Simulation summary

- perovskite CaTiO3 with 2 Na for Ca and 2 Nb for Ti in 8 formula units, one quasi-random cell, stress-free, space group P1, pseudocubic axes a ≤ b ≤ c: PBEsol on r2SCAN+rVV10 geometries (remark: not checked against measurements) mean Z*_aa(Na) 1.13 e, average Z*_bb(Na) 1.13 e, mean Na Born charge Z* parallel to the c axis 1.08 e, mean Z*_aa(Ca) 2.39 e, average Z*_bb(Ca) 2.41 e, mean Ca Born charge Z* parallel to the c axis 2.49 e